DFT results

HfN₄₀Si₂₉ (Pm) by r²SCAN => theoretical density 3.49 g/cm³, energy relative to competing phases 24 meV atom⁻¹, cohesive energy per atom 6.04 eV per atom
fcc La (Fm-3m), (1 1 0) facet, another cut of the same face by r²SCAN => E_vac − E_F 2.8 eV [experimental value: La (phase not stated): work function 3.3 eV (thermionic)]
stannite Cu2CdSiTe4 (I-42m) by r²SCAN => bulk elastic modulus 54 GPa
Cl₇RhSe₂ (P2₁/c), (0 1 1) facet by r²SCAN+rVV10 => ionization potential 6.8 eV